DFT results

Crystal; Space group; Method; Result; experiment
cubic Ti4Cu2O; Fd-3m, #227; r²SCAN; energy of formation -0.97 eV/atom; -
hexagonal FePd3Sb2; P-6m2, #187; r²SCAN; "largest atomic moment 2.88 μB; magnetisation 0.00 T; size of the spin polarisation at Fermi level 0.00 %; lead of parallel spins over the best other order -21 meV per magnetic atom"; -
rhombohedral Ni2Sb2Te5; R-3m, #166; r2SCAN+rVV10; volume 25.7 Å³/atom; -
orthorhombic AuGe2O3(BO3); Pnna, #52; r²SCAN; net moment 0.00 μB/atom; -
beta-calcium orthosilicate; P2_1/c, #14; r²SCAN; net moment 0.00 μB/atom; -
monoclinic Nb2VO7; C2, #5; r2SCAN+U+rVV10; volume 13.2 Å³/atom; -
monoclinic VAg2As2; C2/m, #12; PET-OMat, harmonic, on a structure that the potential relaxed and DFT didn't; "lowest optical phonon at Γ (negative if imaginary) by a learned potential 8 cm⁻¹; highest phonon at Γ without the LO shift by a learned potential 321 cm⁻¹; lowest phonon among the waves that double the cell (negative if imaginary) by a learned potential -22 cm⁻¹; most imaginary phonon (negative, or 0 if there is none) by a learned potential -22 cm⁻¹; top of the phonon spectrum by a learned potential 321 cm⁻¹"; -
andalusite (Al2SiO5); -; r2SCAN+rVV10; "density 3.17 g/cm³; energy above competing phases 18 meV/atom; cohesive energy 6.57 eV/atom"; density = 3.16 g/cm³ (andalusite, single crystal)